Computed values

Formula & Symmetry & Case & Functional & Remark & Result \\
\hline
hydroxylated β-Ga2O3(010) slab with terminal and bridging OH densities of 5.8 and 5.8 nm⁻², respectively, plus 2.9 adsorbed HF per nm² & - & in-plane supercell area: 1.37 nm2 & r2SCAN+rVV10 & from a provisional projection; the starting surface has a lower form & average Ga-O back-bond ICOHP before surface modification (bonds that stay intact, surface Ga that receives 1 added F) -4.82 eV; bond-averaged ICOHP for intact back bonds from surface Ga with 1 added F to neighboring O, after modification -4.59 eV \\
monoclinic hafnium dioxide & P21/c, #14 & Nb_Hf–Ba_Hf complex, charge -2, spin 1/2, about C1 symmetry, nucleus: O with 1 Hf at 1.99 Å, 1 Nb at 1.99 Å and 1 Ba at 2.55 Å, 1.99 Å from the atom with the most spin & HSE06 & the sign means little, as η is near 1 & eQV_zz/h at the ¹⁷O nucleus -2.17 MHz; quadrupolar asymmetry parameter ηQ 0.98 \\
reaction Al(Me-amd)(CH3)2* → Al(Me-amd)(CH3)* + CH3* on Al-terminated NiAl(100) & - & Me-amd: N,N'-dimethylacetamidinate & harmonic transition-state theory on rev-vdW-DF2 & this method missed its lab check on barriers; close to its periodic image, so may depend on the cell's size & decadic logarithm of the forward rate coefficient in s⁻¹ at 200 °C 8.1; decadic logarithm of the forward rate coefficient in s⁻¹ at 300 °C 9.0; decadic logarithm of the forward rate coefficient in s⁻¹ at 400 °C 9.7; log10(k_rev/s⁻¹) at 300 °C, per site at unit coverages 3.2; log10 of the probability of reaction per surface impingement from the gas at 300 °C 0.0 \\
amorphous In-Zn oxide (In:Zn = 1:5) & - & O atom (neighbours Zn at 1.97 Å (which has 4 O), Zn at 2.01 Å (5 O), Zn at 2.01 Å (4 O), In at 2.21 Å (5 O)), defect-free, quenched sample 4 & HSE06 ΔSCF on r2SCAN geometries & not checked against measurements; a learned potential made the glass & O 1s binding energy relative to the average for oxygen in the defect-free film -0.02 eV \\
m-Hf0.5Zr0.5O2 (-111) slab in vacuum (P21/c, 6 cation layers) & - & Hf/Zr alternate-plane ordering, clean, 2 Dy-for-Hf substitution and 1 V_O per 44 Å² surface unit cell, dopants in the subsurface cation plane (second from the surface) & r2SCAN on r2SCAN+rVV10 geometries & not checked against measurements; includes a move of the O vacancy to the surface & E_sol per Dy (bixbyite Dy2O3 → monoclinic HfO2) 0.237 eV per Dy; Δ(E_vac,near − E_vac,far) on doping (faces near to and far from the dopants) -0.39 eV \\
amorphous In-Zn mixed oxide with a molar In-to-Zn ratio of 1:1 & - & O atom (bonded to 2 In and 2 Zn; 3.11 Å from the defect) at an O vacancy holding one H (charge +1; as H on metal; the missing O was bonded to 1 In and 2 Zn; nearest metals Zn at 1.7 Å, Zn at 1.9 Å, In at 2.2 Å, Zn at 3.3 Å and Zn at 3.5 Å) & r2SCAN & not checked against measurements; a learned potential made the glass; without the cell's charged background, about 0.2 eV higher per unit of positive charge; with the core hole its sign may differ & O 1s binding energy shift without final-state effects, relative to the O average in the defect-free film 0.50 eV; O 1s binding energy shift in the initial-state approximation, relative to the same atom without the defect 0.10 eV \\
Ga vacancy with added H near the interface of Al2O3 on GaN(0001) & - & d = 0.8 Å into GaN, interface 1: Ga-polar GaN(0001)/Al2O3 & HISS & one site in one model; the defect moves or rebonds away from this site; includes a wider rearrangement of the stack; not checked against measurements & detachment energy of hydrogen as a free atom, with the charge state staying at +4 4.51 eV; detachment energy of hydrogen as a free atom, with the charge state staying at +3 4.14 eV; detachment energy of hydrogen as a free atom, with the charge state staying at +2 4.51 eV; detachment energy of hydrogen as a free atom, with the charge state staying at +1 3.60 eV; E_bind(H) (relative to the isolated atom, εF at the VBM of GaN, positive if exothermic) 4.51 eV \\
S in place of one Si atom in the top plane of the Si/Ti-terminated C54-TiSi2(131) surface & - & axes a < b < c & BEEF-vdW on rescaled rev-vdW-DF2 geometries & the same calculation in rev-vdW-DF2 missed its lab check on pure metals & formation energy of substitutional S on the Si site relative to H2S(g) − H2(g) and Si(s) -1.40 eV; segregation energy relative to the equivalent site 4.6 Å below the surface (negative if this site is favored) -1.37 eV \\
amorphous In-Ga-Zn oxide (In:Ga:Zn = 10:1:1) & - & In atom (bonded to 5 O; 3.80 Å from the defect) at an O vacancy holding one H (charge -1; as H on metal; the missing O was bonded to 4 In; nearest metals In at 2.0 Å, In at 2.4 Å, Zn at 2.6 Å, In at 2.8 Å and In at 2.8 Å) & HSE06 on r2SCAN geometries & such values missed their lab check, which had only other elements; a learned potential made the glass; it may ionize in a larger cell; metals trap two of the electrons, and in HSE06 such forms are almost never as stable as charge +1; includes a lasting rearrangement of the glass & C_Q (e²qQ/h) of ¹¹⁵In 204 MHz \\
amorphous 5:1:6 indium-gallium-zinc oxide & - & O atom (bonded to 1 In and 3 Zn; 3.04 Å from the defect) at an O vacancy (charge +2; the missing O was bonded to 4 Zn; nearest metals Zn at 2.5 Å, Zn at 2.6 Å, Zn at 2.6 Å, Zn at 2.9 Å and Zn at 3.0 Å) & LAK on r2SCAN geometries & such values missed their lab check; a learned potential made the glass & ¹⁷O quadrupolar coupling constant C_Q -2.02 MHz \\
attack of Cl⁻(aq) that cleaves the Al–O linkage in Al(OH)2(H2O)–OSi(OH)3 (a molecular model of aluminum silicate) & - & 3 additional explicit water molecules, 1 M etchant, pathway in which the metal first binds the incoming group & r2SCAN-D4/SMD//B3LYP-D4 & this method missed its lab check; includes the metal's uptake of water; the metal may hold too few waters; forms with a further bridge, which can be much lower, were left out & Gibbs free energy of the first transition state (Al-Cl bond formation and H transfer) relative to the separated reactants at 25 °C 12.0 kJ mol⁻¹ \\
shorted wurtzite-Al0.67Sc0.33N (0001) capacitor with Pt(111) as the lower and Au(111) as the upper electrode & - & 8 cation planes thick, ordered alloy with zigzag chains of the rarer cation, fcc Pt and fcc Au strained to fit the film, abrupt single-domain model, polarized toward the top interface & RPBE on r2SCAN+rVV10 geometries & the same calculation in HSE06 missed its lab check & EC − EF at the interface that the polarisation points away from 1.56 eV; n-type Schottky barrier with polarisation pointing towards the interface 1.26 eV; EF − EV at the interface that the polarisation points away from 1.28 eV; hole injection barrier at the electrode to which the polarization points 1.57 eV \\